First-principles data

| formula | space group | case | functional | result |
|---|---|---|---|---|
| NbTaAl6 | C2/m | +2% biaxial strain in the (001) plane, other dimensions held | PBE | nearest-neighbor distance averaged over all atoms 2.756 Å; shortest Al nearest-neighbour distance 2.755 Å; maximum distance from Al to its first-shell neighbors 2.945 Å |
| Nb1 S8 Ta1 W2 | P1, no. 1 | - | r2SCAN+D3(BJ) | heat of formation -1.13 eV per atom |